Computed values

compound; space group; theory; density [g/cm³]; energy above the convex hull of competing phases [meV atom⁻¹]; cohesive energy (E_coh) [eV/atom]; D(EF) [per eV per atom]
Ga1 Ir2 Pt4 Th2; P-1, no. 2; r2SCAN meta-GGA; 16.79; 42; 6.70; 0.44